compound & case & theory & shortest interfacial N-Hf bond, adsorbate N to substrate Hf [Å] & shortest interfacial N-O bond, adsorbate N to substrate O [Å] & largest N-H bond length change, adsorbed minus free molecule [Å] \\
\hline
hydroxylated monoclinic HfO2(-111) (2.3 terminal OH and 2.3 bridging OH per nm²) with adsorbed NH & coverage 0.76 per nm², intact & r²SCAN+rVV10 & 2.16 & 1.48 & -0.024 \\